Calculated properties

Task: estimate the HSE06 ΔSCF on r²SCAN+rVV10 geometries result for a surface Hf atom (bonded to 6 O, and to N of the adsorbate; 3.2 Å below the adsorbate-free surface's top heavy atom) beside intact adsorbed tBuNH2 on amorphous HfO2 with 6.7 OH per nm² (coverage 0.84 per nm²) (remark: its lab check passed, but had no case like this; one small patch, and a learned potential made the glass; less sure for a transition metal in a compound).
Answer: core-level Hf 4f7/2 binding-energy shift (relative to the substrate's own line) 0.22 eV